When the loss of one H atom from adsorbed HCOO to the Rh(111) surface, leaving CO2* and H*, at a CO precoverage of 6.0 per nm² (1.01 nm² cell) is calculated with harmonic transition-state theory on r2SCAN+rVV10//rev-vdW-DF2 (remark: the same calculation in rev-vdW-DF2 missed its lab check on clean surfaces' barriers; the barrier may be too high, as the path starts above the reactants' lowest state; the slab's lower magnetic state isn't used), the log₁₀ of the forward rate constant k_f (s⁻¹) at 200 °C is 1.8, the log₁₀ of the forward rate constant k_f (s⁻¹) at 300 °C is 4.0, the log₁₀ of the forward rate constant k_f (s⁻¹) at 400 °C is 5.5 and the lg(k_rev/s⁻¹) at 300 °C, site-normalised, unit coverages is 2.0.
We ran harmonic transition-state theory on r2SCAN+rVV10//rev-vdW-DF2 on *NH3 → *NH2 + *H on the Co/Si-terminated CoSi(100) facet (remark: the same calculation in rev-vdW-DF2 missed its lab check on barriers; the slab's lower magnetic state isn't used) and found that its log₁₀ of the forward rate constant k_f (s⁻¹) at 200 °C is 0.9, its log₁₀ of the forward rate constant k_f (s⁻¹) at 300 °C is 2.9, its log₁₀ of the forward rate constant k_f (s⁻¹) at 400 °C is 4.3 and its base-10 logarithm of the reactive sticking coefficient at 300 °C is -1.6.
When the splitting of adsorbed Al(CH3CH(CH2)CH3)(CH3) into surface-bound Al(CH3CH(CH2)CH3) and CH3 fragments on the aluminum-terminated (110) face of Al3Ta is calculated with harmonic transition-state theory on optB88-vdW//rev-vdW-DF2 (remark: the same calculation in rev-vdW-DF2 missed its lab check on barriers; no saddle, as the path falls straight to the products), the log₁₀ of the forward rate constant k_f (s⁻¹) at 200 °C is 11.2, the log₁₀ of the forward rate constant k_f (s⁻¹) at 300 °C is 11.5, the log₁₀ of the forward rate constant k_f (s⁻¹) at 400 °C is 11.7 and the lg(k_rev/s⁻¹) at 300 °C, site-normalised, unit coverages is 12.2.
When SiBr2Cl* → SiBr2* + Cl* on the Si-terminated Mo5Si3(110) surface is calculated with harmonic transition-state theory on RPBE//rev-vdW-DF2 (remark: further bonds break past the saddle), the log₁₀ of the forward rate constant k_f (s⁻¹) at 200 °C is 6.5, the log₁₀ of the forward rate constant k_f (s⁻¹) at 300 °C is 7.6, the log₁₀ of the forward rate constant k_f (s⁻¹) at 400 °C is 8.3 and the lg(k_rev/s⁻¹) at 300 °C, site-normalised, unit coverages is 0.0.